compound  space group  functional  mean phonon frequency (Mg) [cm-1]  mean phonon frequency (Ni) [cm-1]  mean phonon frequency (O) [cm-1]
NiMg<sub>3</sub>O<sub>4</sub>  Pm-3m  r2SCAN+U  348  232  443